1. AgMg3Ba2Ge4 [P-4m2, no. 115]: DFT-r2SCAN imaginary part of the interband dielectric function at 0.5 eV 72, imaginary part of the interband dielectric function at 0.75 eV 26, imaginary part of the interband dielectric function at 1 eV 11, imaginary part of the interband dielectric function at 1.25 eV 6.4, imaginary part of the interband dielectric function at 1.5 eV 3.9, imaginary part of the interband dielectric function at 2 eV 7.5
2. IrCeSi3 [I4mm, no. 107]: DFT-r2SCAN DOS(EF) 0.33 per eV per atom
3. KAgTe [P63/mmc]: r2SCAN+rVV10 shifted to the HSE06 gap zero-frequency electronic refractive index 2.53, ε∞ 6.43, optical constant n at 589 nm 2.95, zero-frequency electronic birefringence Δn(0) 0.576, refractive-index anisotropy at 589 nm 0.986, direct-transition absorption onset at α = 1 × 10⁴ cm⁻¹ 1.44 eV
4. Sn7Mg12Sr2 [P-3, no. 147]: DFT-r2SCAN plasma energy ħω_p 0.65 eV, Fermi-surface rms average of vF 1.83 ×10⁵ m/s, product of electrical resistivity ρ and carrier mean free path λ 250 ×10⁻¹⁶ Ω m², smallest principal plasma frequency 0.51 eV, largest intraband plasma frequency 0.86 eV, ρ0λ along the best axis 144 ×10⁻¹⁶ Ω m²
5. NaClO3 [P213, no. 198]: DFT-r2SCAN first-order pressure coefficient of the electronic gap -16.9 meV/GPa, computed band gap volume deformation potential 0.52 eV, computed rate of change of the minimum vertical gap with the natural logarithm of volume 0.52 eV, bulk modulus under hydrostatic loading 30.6 GPa [experiment: bulk modulus = 25.58 GPa (cubic, 298 K, adiabatic, from single-crystal constants, ultrasonic pulse)]
6. Zr2Ru12Si7 [P-6]: DFT-r2SCAN real part ε1 of the complex permittivity for 633 nm light 3.8, imaginary part of the dielectric constant at a wavelength of 633 nm 24
7. K4Er(P3O9)2Cl·3H2O [P63/m, no. 176]: DFT-r2SCAN E_form -2.22 eV/atom
8. ZnSr2Ba [I4/mmm, no. 139]: DFT-r2SCAN shear modulus 10.4 GPa, E 25.4 GPa, Poisson's ratio ν 0.22, theoretical density 3.54 g/cm³, bulk modulus under hydrostatic loading 15.3 GPa, AU 0.28